{"compound": "Nb₃CrN₃", "space_group": "Pm-3m", "method": "GGA-PBE", "net magnetization [Bohr magnetons per atom]": 0.4}
{"compound": "TcTiO₄", "space_group": "P2₁/c", "method": "r2SCAN+U", "net magnetization [Bohr magnetons per atom]": 0.0}
{"compound": "EuF₂", "space_group": "Pnma", "method": "r²SCAN", "remark": "the magnetic order is undecided", "net magnetization [Bohr magnetons per atom]": 2.3}
{"compound": "Li5Ge2", "space_group": "R-3m", "method": "GGA-PBE", "net magnetization [Bohr magnetons per atom]": 0.0}
{"compound": "Nb₂PuO₆", "space_group": "Pmc2₁", "method": "r²SCAN", "net magnetization [Bohr magnetons per atom]": 0.0}
{"compound": "K2Mn3S4", "space_group": "Cm", "method": "r²SCAN", "net magnetization [Bohr magnetons per atom]": 0.0}
{"compound": "Ni₄KSb₂", "space_group": "R-3m", "method": "r2SCAN+rVV10", "net magnetization [Bohr magnetons per atom]": 0.0}
{"compound": "Sr2NbMoO6", "space_group": "I4/m", "method": "r2SCAN+rVV10", "net magnetization [Bohr magnetons per atom]": 0.0}
{"compound": "ErIr3Si2", "space_group": "Imma", "method": "GGA-PBE", "remark": "4f moments left out", "net magnetization [Bohr magnetons per atom]": 0.0}
{"compound": "Ca13Ni2Zn2", "space_group": "Immm", "method": "r²SCAN", "net magnetization [Bohr magnetons per atom]": 0.0}
{"compound": "NOCl₃", "space_group": "P2₁/m", "method": "r2SCAN+D4", "net magnetization [Bohr magnetons per atom]": 0.0}
{"compound": "Cu₃Cs₄F₈", "space_group": "Immm", "method": "GGA-PBE", "net magnetization [Bohr magnetons per atom]": 0.0}
{"compound": "CsSbO₃", "space_group": "R-3", "method": "r²SCAN", "net magnetization [Bohr magnetons per atom]": 0.0}
{"compound": "K₂SbBr₆", "space_group": "P2₁/c", "method": "r²SCAN", "net magnetization [Bohr magnetons per atom]": 0.0}
{"compound": "CoMn₂FeO₈H₂", "space_group": "Pm", "method": "r²SCAN", "net magnetization [Bohr magnetons per atom]": 0.1}
{"compound": "Y2C6Te3", "space_group": "P-3m1", "method": "r2SCAN+rVV10", "net magnetization [Bohr magnetons per atom]": 0.0}